Task: estimate the RPBE on r2SCAN+rVV10 geometries result for (001)-oriented polar orthorhombic Hf₀.₅Zr₀.₅O₂ (space group Pca2_1) between short-circuited (110)-oriented tungsten electrodes (8 cation planes thick, ordered alloy, bcc W strained to fit the film, abrupt single-domain model, polarization counted from cubic fluorite, with 1 O removed for each outermost cation at its top interface, polarized away from the top interface) (remark: not checked against measurements).
Answer: normal component of the electric field within the film (negative if directed against the polarisation) 3.3 MV/cm